First-principles data

A Ti-for-Ge substitution in Hf3Ge2 (P4/mbm) (1 of 12 replaced) was studied in r²SCAN+SOC (remark: doubtful: it includes the strain energy of another functional's geometry), where its ΔE_sub equals 2.7 eV.
Within HSE06, Co3RhAs4S4 (R3) is found to have a density of 6.695 g/cm^3, an average nearest-neighbor distance of 2.280 angstrom, a unit-cell parameter a of 7.928 angstrom, a unit cell dimension c of 9.673 angstrom, a mean nearest-neighbour (NN) distance of rhodium for a coordination number of 6 of 2.389 angstrom and a mean nearest-neighbour (NN) distance of cobalt for a coordination number of 6 of 2.319 angstrom.
Within r2SCAN, Ca2IrRh3 (R-3m) is found to have a N(E) within ~0.4 eV of EF of 0.952 states/eV per atom.
Within SevenNet-l3i5 (machine-learned potential), VCr3Pt12 (Im-3m) is found to have a bulk modulus B0 of 225 GPa.
Within LDA, a Cs2TlMnCl6(110) slab (Fm-3m) (11.2 Å thick) (remark: doubtful: it includes the strain energy of another functional's geometry) is found to have an E_surf of 0.2 J m-2.
A neutral missing Rb atom in RbMgBi (P4/nmm) (relative to the pure elements, supercell of 24 atoms) was studied in r2SCAN, where its ΔEf equals 1.8 eV.
The (010) surface of InAl2N3 (Cc) (9.7 Å film) was studied in r2SCAN, where its E_surf equals 2.1 J m-2.
The (100) surface of Hf4CN (I41md) (11.3 Å film) was studied in BEEF-vdW, where its computed Eg equals 0.0 eV.
Within PBEsol, a Sb-for-Te substitution (next to 4 Hg) in Hg3ZnSeTe3 (R3m) (1 of 12 replaced) (remark: doubtful: the moment doesn't fit the electron count, so bands are partly filled on this k-mesh) is found to have a net magnetic moment of the simulation cell (spin only) of 0.606 μB and a largest local magnetic moment (spin contribution) of 0.076 μB.
Within SevenNet-l3i5 (machine-learned potential), the (010) surface of CsGaCl3 (P-1) (19.9 Å film) is found to have an E_surf of 0.1 J m-2.
Ag2Ga (P2/m) was studied in PBEsol, where its atomic volume equals 16 A^3/atom.
Within LDA, SrFeOsO6 (P312) (remark: doubtful: it includes the strain energy of another functional's geometry) is found to have a ΔHf of -1.9 eV per atom.
LaCd3 (P6_3/mmc) was studied in HISS, where its computed Eg equals 0.0 eV.
Within r²SCAN+rVV10, Na2CrO4 (I-42m) (remark: doubtful) is found to have a hole effective mass (harmonic mean over directions) of 8.714 m_0.
Within HSE06, the (001) surface of Al2VO5 (Cmcm) (9.6 Å film) is found to have a largest local magnetic moment (spin contribution) of 0.792 μB.
Within LDA, a neutral missing Ag atom (6-fold site) in Ag7In6 (R-3m) (supercell size: 26 atoms) (remark: doubtful) is found to have a N(E) within ~0.4 eV of EF of 0.371 states/eV per atom.